Calculations on a C atom (in a molecule with no bond to the surface; bonded to 3 H and C; one of 2 alike) of intact adsorbed HNEt2 on a-SiO2 (4.1 OH/nm²) (0.69 nm⁻² coverage) with PBEsol ΔSCF on r²SCAN+rVV10 geometries (remark: its lab check passed, but had no case like this; one small patch, and a learned potential made the glass; the surface is metastable, as it has a lower form; at best metastable, as a reacted form is lower) yield a core-level C 1s binding energy (from the vacuum level of the adsorbate-free surface, calibrated to one measured line) of 290.05 eV.